{"compound": "isolated slab with 6 metal-atom layers built from bulk ferroelectric Pca21 HfO2 in the (100) orientation", "system": "biaxially strained by +3%, bare surfaces, polar axis [001]", "method": "r²SCAN+rVV10", "remark": "not checked against measurements; it may have no barrier to the lower form; only metastable", "average bond length of 2-fold coordinated surface O [Å]": 2.02, "avg. Bader charge of surface O (CN = 2) [e]": -1.28, "average bond length of 3-fold coordinated surface O [Å]": 2.08, "avg. Bader charge of surface O (CN = 3) [e]": -1.31}